## wurtzite MgTe in P63mc, +2% uniaxial strain along [1-100]
LDA results
electron band mass: 0.16 m₀

## HfSn<sub>2</sub>GeO<sub>8</sub> in P2/m
LDA+U results
electron band mass: 0.22 m₀

## ordered Sr<sub>0.5</sub>Ba<sub>0.5</sub>ZrO<sub>3</sub> in P4/mmm
PBEsol results
electron band mass: 0.48 m₀

## delafossite CuRhO<sub>2</sub> in R-3m, +1.6% uniaxial strain along [1-100]
GLLB-SC results
remark: doubtful
electron band mass: 0.58 m₀